DFT results

Crystal; Symmetry; System; Functional; PF(best axis)/PF(polycrystal) for hole doping
SrNdON; P4/mmm; temperature: 600, doping: 20; r²SCAN; 1.34
RbAuTe; Pmma; temperature: 600, doping: 20; r²SCAN; 2.35